Simulation summary

With r2SCAN ΔSCF on r2SCAN+rVV10 geometries, we obtain for a surface Cu atom (bonded to O, and to Zn of the adsorbate; 1.2 Å below the adsorbate-free surface's top heavy atom) beside reacted ZnEt2 (split into C2H5Zn (on Cu and O) and C2H5O (with O from the slab, with no bond to the surface)) on bare Cu2O(111) (coverage 0.81 per nm²) (remark: its lab check passed, but had no case like this; another termination may be more stable; the surface is metastable, as it has a lower form; includes a rearrangement of the slab; other products may be lower; less sure for a transition metal in a compound) a Cu 2p3/2 binding energy shift relative to the substrate peak of 0.49 eV, a Cu 2p3/2 BE shift from the substrate line (initial-state part only) of 0.40 eV and a core-hole screening contribution to the Cu 2p3/2 BE shift relative to the substrate signal of 0.09 eV.